With HSE06, we obtain for the neutral V_Co defect in FrCoBr3 [P63/mmc] (30 atoms per supercell) (remark: doubtful) a theoretical largest energy gap near the Fermi level of 0.615 eV.
With HISS, we obtain for the P_Te defect in Sr2OTe [P4/nmm] (1/8 substitution) (remark: doubtful) a theoretical largest energy gap near the Fermi level of 1.579 eV.